Formula, Symmetry, System, Method, Remark, Result
Al3Sc, "Pm-3m, No. 221", "Ga randomly substituted for Al, concentration 8% on the aluminum sublattice, 5.8 per 100 sites overall", DFT (PBEsol), -, shortest distance from Ga to the nearest Ga 2.90 Å; shortest distance from Ga to the nearest Sc 2.84 Å; shortest distance from Ga to the nearest Al 2.86 Å; shortest distance from Sc to the nearest Sc 4.01 Å; shortest distance from Sc to the nearest Al 2.86 Å; shortest distance from Al to the nearest Al 2.85 Å
RhAl, "Pm-3m, No. 221", "vacancy-mediated yttrium diffusion, Al-site substitutional–vacancy pair, vacancy also on the Al site", RPBE on r2SCAN geometries, not checked against measurements, solute-vacancy binding energy (positive if they attract) 0.08 eV
"InGaZnO4 (amorphous, quench rate = 3 K/ps)", -, "O atom (neighbours Ga at 1.90 Å (which has 4 O), Zn at 1.95 Å (4 O), In at 2.18 Å (5 O), In at 2.36 Å (6 O); 2.63 Å from the defect) at an O vacancy (charge 0; the missing O was bonded to 1 In, 1 Ga and 2 Zn; nearest metals Ga at 1.5 Å, Zn at 1.5 Å, In at 2.2 Å, Zn at 2.5 Å and Zn at 3.6 Å), smeared by 1 eV, energy axis anchored to the peak position measured for ZnO", r2SCAN with half a core hole, such values missed their lab check; a learned potential made the glass, onset of the O K-edge absorption (where the cross-section reaches 0.25 Mb) 532.03 eV; centroid of the O K-edge absorption (over 528 to 548 eV) 538.71 eV; peak energy of the O K-edge absorption (1st of 2 peaks) 537.9 eV; peak energy of the O K-edge absorption (2nd of 2 peaks) 547.3 eV
α-Al2O3, R-3c, "La on Al's site next to interstitial O, charge +2, spin 1, about C1 symmetry", r2SCAN on HSE06 geometries, -, net spin on all the Al atoms -0.01 electrons; net spin on all the La atoms 0.03 electrons; net spin on all the O atoms 1.99 electrons
the aqueous reaction H3PO4 + Ge(OH)2(GeH3)(OGeH3) → P(O)(OH)2(OGe(OH)2(GeH3)) + GeH3(OH), -, "undissociated molecules at 1 mol/L in pure water, no explicit solvent", DLPNO-CCSD(T)/CBS//B3LYP-D4 plus ωB97M-V/SMD solvation, checked against only a few measurements, Gibbs energy of reaction at 25 °C -9.8 kJ/mol
GaAs, -, "carbon in an interstitial position (C(i)), overall spin moment 1 μB when the defect charge is +1, 2 μB when it is 0, metastable arrangement when it is +1", HISS, the spin is unsure; such values missed their lab check, emission width at 0 K (electron capture at charge +1) 0.16 eV
surface reaction HCOOH(ads) → HCO(ads) + OH(ads) on CH2CHCH2-covered Ir(211) (1.8 CH2CHCH2 per nm²), -, in-plane cell area 1.09 nm², rev-vdW-DF2, not checked against measurements, reaction energy (each species adsorbed separately) -0.73 eV
amorphous indium gallium zinc oxide with an atomic ratio of In:Ga:Zn = 1:1:4, -, "O atom (bonded to 1 In and 3 Zn; 3.90 Å from the defect) at an O vacancy with one H 3.6 Å away (charge -1; as H on metal; the missing O was bonded to 2 In and 2 Zn; the metals nearest to the vacant site are In at 1.8 Å, In at 2.1 Å, Zn at 2.3 Å, Zn at 2.4 Å and In at 3.5 Å)", LAK on r2SCAN geometries, "such values missed their lab check; a learned potential made the glass; it may ionize in a larger cell; metals trap two of the electrons, and in HSE06 such forms are almost never as stable as charge +1", quadrupole coupling C_Q of ¹⁷O 2.15 MHz
MoO2(acac)2 adsorbed on Mo(110) precovered with 1.7 acac per nm², -, "1.75 nm² cell, acac: acetylacetonate", RPBE//rev-vdW-DF2, the same calculation in rev-vdW-DF2 missed its lab check on clean surfaces; the search may have missed a lower arrangement of the layer, adsorption energy (negative if bound) -1.21 eV
InF3(01-12), -, "ligand transfer F* + AlCl3 → Cl* + AlFCl2, which hands Cl to a top In atom (originally bonded to 6 F), 1.17 nm² cell", ωB97M-V//r2SCAN+rVV10, r2SCAN+rVV10 missed its lab check on barriers; a higher saddle may lie on the way; a lower path may exist; a more strongly bound state lies off this path, "overall barrier (largest rise from any state to a later one, desorption included) 1.86 eV"
an O vacancy holding one H in amorphous Ga-Sn oxide (Ga:Sn = 1:1), -, "6 sampled sites that can trap electrons, Fermi level at the conduction band minimum", HSE06 hybrid DFT, a learned potential made the glass; not checked against measurements, share of sites whose stable charge is +1 100 %
ZB AlN containing 2.08% lithium and 4.17% hafnium (cation basis), -, "zero stress, one Al45Hf2LiN48 special quasirandom structure (SQS)", r2SCAN+rVV10, -, effective coordination number of N 4.0; mean bond length of N 1.899 Å
Al(N(CH3)2)2(iPr-amd) adsorbed on Al/Cu-terminated η2-CuAl(001) (axes b < c < a), -, "iPr-amd: N,N'-diisopropylacetamidinate", detailed balance with unit sticking on optB88-vdW//rev-vdW-DF2, the same calculation in rev-vdW-DF2 missed its lab check on binding energies, log10 of the desorption rate constant in s⁻¹ (200 °C) -6.1; log10 of the desorption rate constant in s⁻¹ (300 °C) -1.2; log10 of the desorption rate constant in s⁻¹ (400 °C) 2.2
amorphous In-Zn mixed oxide with a molar In-to-Zn ratio of 5:1, -, "O atom (neighbours In at 2.04 Å (which has 6 O), In at 2.09 Å (6 O), In at 2.09 Å (5 O)), defect-free, melt-quenched sample 5, broadened by 1 eV, energy scale aligned to the experimental peak of ZnO", r2SCAN with half a core hole, not checked against measurements; a learned potential made the glass, peak cross-section of the O K-edge absorption (1st of 4 peaks) 0.99 Mb; peak cross-section of the O K-edge absorption (2nd of 4 peaks) 0.79 Mb; peak cross-section of the O K-edge absorption (3rd of 4 peaks) 0.86 Mb; peak cross-section of the O K-edge absorption (4th of 4 peaks) 0.62 Mb
amorphous Ga-Zn mixed oxide with a molar Ga-to-Zn ratio of 1:1, -, "O atom (neighbours Ga at 1.83 Å (which has 4 O), Zn at 1.94 Å (4 O), Zn at 2.01 Å (5 O); 1.5 Å from the defect) at an O vacancy (charge +2; the missing O was bonded to 4 Zn; nearest metals Zn at 1.8 Å, Zn at 2.1 Å, Zn at 2.4 Å, Zn at 2.5 Å and Ga at 3.0 Å)", HSE06 on r2SCAN geometries, such values missed their lab check; a learned potential made the glass, quadrupole coupling C_Q of ¹⁷O 5.48 MHz; field-gradient asymmetry η 0.55
zircon (ZrSiO4), -, "oxygen-site nitrogen complexed with oxygen-site fluorine (NO–FO), charge +1, spin 1/2, about Cs symmetry, nucleus: Zr with 6 O at 2.05 to 2.25 Å, 1 N at 2.30 Å and 1 F at 2.34 Å, 2.3 Å from the atom with the most spin", PBEsol on HSE06 geometries, -, quadrupole coupling eQVzz/h of ⁹¹Zr -44.4 MHz; net spin on the atom (in its Voronoi cell) -0.013 electrons
reaction AlH3(N(CH3)3)* → AlH3* + N(CH3)3* on Al-terminated Al3Ta(110) precovered with 7.2 Br per nm², -, in-plane cell area 1.4 nm², harmonic transition-state theory on rev-vdW-DF2, "this method missed its lab check on clean surfaces' barriers; the surface itself rearranges; the layer has a lower arrangement that the search missed; may include a further rebuilding of the surface; the saddle is mainly another motion than the bond's breaking; may be too fast, as any rise to the separated fragments isn't counted", log10 of the forward rate constant in s⁻¹ (200 °C) 6.0; log10 of the forward rate constant in s⁻¹ (300 °C) 7.2; log10 of the forward rate constant in s⁻¹ (400 °C) 8.1
AlN, -, "aluminum-site zirconium complexed with aluminum-site silicon (ZrAl–SiAl), charge 0, spin 1, about C1 symmetry, nucleus: Al with 4 N at 1.83 to 1.90 Å, 3.21 Å from the atom with the most spin", DD-PBE0 on HSE06 geometries, the isotropic part lacks core polarization, isotropic ²⁷Al hyperfine coupling a 14.2 MHz; axial ²⁷Al hyperfine coupling b (A∥ = a + 2b) 0.77 MHz
"Si0.5Ge0.5(100) surface with OH on the Si atom and H on the Ge atom of every dimer, on alternating sides of the dimer row", -, "etch step (*Ge)(*GeH)(*Si)Si(OH) + HF(g) + H2O(g) → (*GeH)(*Si)SiF(OH) + *GeH + H2O(g) (HF breaking the Si-Ge back bond, with H2O as the proton's relay), reacting Si initially bonded to O (1.66 Å), Si (2.36 Å), Ge (2.39 Å) and Ge (2.47 Å), breaking the 2.39 Å bond, cell area 1.22 nm²", transition-state theory on RPBE//r2SCAN+rVV10, r2SCAN+rVV10 missed its lab check on barriers; one random arrangement of the alloy, "log10 of the rate constant of crossing the barrier in s⁻¹ (from the adsorbed state, 25 °C) -20.3"
InSb (F-43m) with Mg replacing 3.12% of the In atoms (4.5×10²⁰ cm⁻³), -, "ordered neutral dopants, r2SCAN+rVV10 lattice parameters of the pristine host, spin-orbit coupling neglected", HSE06 on r2SCAN geometries, this method missed its lab check, calculated change in the band gap (undoped host with as many holes in jellium) -0.012 eV; rise of the absorption edge (undoped host with as many holes in jellium) 0.392 eV; optical effective mass (undoped host with as many holes in jellium) 0.369 m_e; unscreened plasma energy (undoped host with as many holes in jellium) 1.30 eV
clean InAs(001)-β2(2×4), -, "reaction Zn(C2H5)2(g) → ZnC2H5* + C2H5* (dissociative adsorption) at the two atoms of one dimer (bare As and bare As), for a top dimer in a 2.96 nm² periodic cell", rev-vdW-DF2//r2SCAN+rVV10, r2SCAN+rVV10 missed its lab check on barriers; a lower path may exist, activation barrier (from the adsorbed state) 1.41 eV; transition-state energy (relative to the separated reactants) 0.84 eV; reverse barrier 2.01 eV; overall barrier (largest rise from any state to a later one) 1.41 eV
clean monoclinic HfO2(001) surface, -, "surface O atom (bonded to Hf, and to C of the adsorbate; 0.6 Å above the adsorbate-free surface's top heavy atom) beside intact adsorbed Mo(CO)6, adsorption density 0.95 nm⁻²", r2SCAN on r2SCAN+rVV10 geometries, "the surface is metastable, as it has a lower form; a bond of the surface opens", "Bader charge of O (ground state) -1.28 e; Bader charge of O (with the core hole, counting its charge) -0.76 e"
gaseous LaCl2(OtBu), -, name: (tert-butoxo)dichlorolanthanum, B2GP-PLYP-D3(BJ)//ωB97X-D3(BJ), not checked against measurements, vertical ionization energy 9.98 eV; adiabatic ionization energy 9.11 eV; vertical electron affinity 0.96 eV; adiabatic electron affinity 1.04 eV; anion vertical detachment energy 1.17 eV
uncovered (110) face of tantalum, -, "surface Ta atom (bonded to H and 10 Ta; level with the adsorbate-free surface's top heavy atom; one of 2 alike) beside the adsorbed product of the step NH2* → NH* + H* (earlier: NH2 is adsorbed alone), adsorption density 0.81 nm⁻²", RPBE ΔSCF on r2SCAN+rVV10 geometries, the product may have lower forms, "core-level Ta 4f7/2 binding energy (from the Fermi level, calibrated to one measured line) 21.91 eV; core-level Ta 4f7/2 binding-energy shift (relative to the substrate's own line) 0.34 eV"
CuI, "F-43m, No. 216", under [111] uniaxial tensile stress, r2SCAN meta-GGA, -, distance between the Cu-I neighbours that the load stretches most (at 12.5% tensile strain) 2.748 Å; distance between the Cu-I neighbours that the load stretches most (at 13.8% tensile strain) 2.815 Å; distance between the Cu-I neighbours that the load stretches most (at 14.4% tensile strain) 2.860 Å; distance between the Cu-I neighbours that the load stretches most (at 15% tensile strain) 3.483 Å
amorphous indium gallium zinc oxide with an atomic ratio of In:Ga:Zn = 2:1:3, -, "O atom (bonded to 4 Zn at 1.86 to 2.14 Å), melt-quench model no. 3, without defects", LAK on r2SCAN geometries, such values missed their lab check; a learned potential made the glass, quadrupole coupling C_Q of ¹⁷O 2.25 MHz
amorphous In2O3, -, "O atom (bonded to 3 In; to 4 In without the defect; 3.56 Å from the defect) at interstitial H (charge -1; as a hydroxyl; nearest metals In at 2.5 Å, In at 2.6 Å, In at 2.8 Å, In at 2.9 Å and In at 3.3 Å)", r2SCAN meta-GGA, "such values missed their lab check; a learned potential made the glass; it may ionize in a larger cell; metals trap two of the electrons, and in HSE06 such forms are almost never as stable as charge +1", quadrupole coupling C_Q of ¹⁷O 3.58 MHz; field-gradient asymmetry η 0.22
ligand redistribution MoO2Cl2(g) + BBr3(g) → MoO2BrCl(g) + BBr2Cl(g), -, -, r2SCAN-D4//ωB97X-D3(BJ), not checked against measurements, "transition-state enthalpy at 298 K (relative to the separated reactants, singlet path, step 1 of 2) 35.9 kJ/mol"
clean (100)-oriented TiN surface, -, "Si atom (in SiH3; bonded to 3 H, and to N of the surface) of the adsorbed product of the step Si2H6 → SiH3* + SiH3*, adsorption density 0.86 nm⁻²", PBEsol ΔSCF on r2SCAN+rVV10 geometries, not checked against measurements; the product may have lower forms, "core-level Si 2p3/2 binding-energy shift (relative to Si bonded to 3 H and Si in gaseous Si2H6, after adding the adsorbate-free surface's work function) -2.09 eV"
"amorphous Si2N2O with 1.7 NH2, 3.4 OH and 3.4 NH per nm²", -, "etch step (*NH)(*O)SiF2 + HF(g) → (*NH)SiF3 + *OH (HF breaking the Si-O back bond; once the site has reacted with 1 HF), at the Si that starts bonded to F at 1.58, F at 1.60, O at 1.62 and N at 1.68 Å, whose 1.62 Å bond breaks, 1.18 nm² cell", transition-state theory on rev-vdW-DF2//r2SCAN+rVV10, "r2SCAN+rVV10 missed its lab check on barriers; a higher saddle may lie on the way; its edge-sharing tetrahedra may be unusually reactive; one patch of a glass that a learned potential made; one site of one small amorphous model; the surface is metastable, as it has a lower form", "log10 of the rate of crossing the barrier in s⁻¹ (from the gas at 1 Torr, per free site, 250 °C) -6.0; log10 of the rate of crossing the barrier in s⁻¹ (from the gas at 1 Torr, per free site, 600 °C) -2.8; log10 of the rate constant of crossing the barrier in s⁻¹ (from the adsorbed state, 25 °C) -18.0; log10 of the rate constant of crossing the barrier in s⁻¹ (from the adsorbed state, 250 °C) -5.0; log10 of the rate constant of crossing the barrier in s⁻¹ (from the adsorbed state, 600 °C) 1.9"
amorphous indium gallium zinc oxide with an atomic ratio of In:Ga:Zn = 1:2:1, -, "O atom (neighbours Ga at 1.83 Å (which has 4 O), Ga at 1.90 Å (3 O), In at 2.22 Å (6 O); 3.27 Å from the defect) at an O vacancy holding one H (charge 0; as H on metal; the missing O was bonded to 1 In, 1 Ga and 1 Zn; nearest metals Ga at 1.8 Å, Zn at 2.2 Å, In at 2.5 Å, Zn at 3.2 Å and Ga at 3.2 Å)", r2SCAN meta-GGA, not checked against measurements; a learned potential made the glass; this form is never the stable one in HSE06, isotropic ¹⁷O hyperfine coupling -92.0 MHz; principal ¹⁷O hyperfine value (smallest in size) -81.0 MHz; principal ¹⁷O hyperfine value (middle in size) -82.0 MHz; principal ¹⁷O hyperfine value (largest in size) -113 MHz
"Hf0.5Zr0.5O2 with the monoclinic P21/c structure, Zn acceptors on 3.12% of the cation sublattice, O-site vacancies (1.56%) providing charge compensation", -, "epitaxially strained to the (111) plane of the polar phase at 0% biaxial strain, in its own lowest-energy orientation, single Zr16Hf15ZnO63 SQS", r2SCAN meta-GGA, not checked against measurements; the monoclinic phase is strongly distorted, energy relative to the polar Pca21 film 27.0 meV per formula unit